ZnInGaO4 (R3m), lithium-on-zinc substitution (Li_Zn) | DFT-r2SCAN (remark: this charge state isn't settled) | Bader charge of the Li atom (defect charge +2) 0.89 e | Bader charge of the Li atom (defect charge -1) 0.90 e
zinc-blende AlAs (F-43m), vanadium-on-aluminum substitution, 1×10^20 uncharged defects per cm³, each with 2 unpaired electrons | PBEsol (partly with r2SCAN force constants) + T-matrix and Boltzmann transport (remark: the same calculation in r2SCAN missed its lab check; leaves out scattering by the defect's spin or reorientation) | reduction of the lattice thermal conductivity at 300 K 37 % | added thermal resistivity at 300 K 8.1 m K/kW
Al (Fm-3m), Ru-F pair (Ru on Al's site and F off-centre on a vacant Al site), 108-site supercell, 4.35 Å apart, on lattice sites 2.82 Å apart, sharing no host neighbours, F beside 3 Al | DFT-r2SCAN | shortest F-Al distance 1.94 Å | displacement of F off the lattice site 1.57 Å
amorphous Al2O3 with 7.2 OH per nm², reaction O-H* + MoCl5 → O-MoCl4* + HCl at a full inhibitor layer of bis(dimethylamino)dimethylsilane (bound by SiMe2(NMe2)2 + H* → SiC4H12N* + C2H7N; 1.8 per nm²), less one molecule per cell,, 1.11 nm² cell, gas at 10 Pa | transition-state theory on rev-vdW-DF2//r2SCAN+rVV10 (remark: not checked against measurements; one patch of a glass that a learned potential made; the slab has a lower form; with estimated vibrations) | Arrhenius activation energy of the reaction from the adsorbed state (400 °C) 0.53 eV | log10 of the rate constant of the reaction from the adsorbed state in s⁻¹ (400 °C) 9.2 | log10 of the reverse rate constant in s⁻¹ (400 °C) 8.7 | log10 of the reaction probability per collision (400 °C) 0.0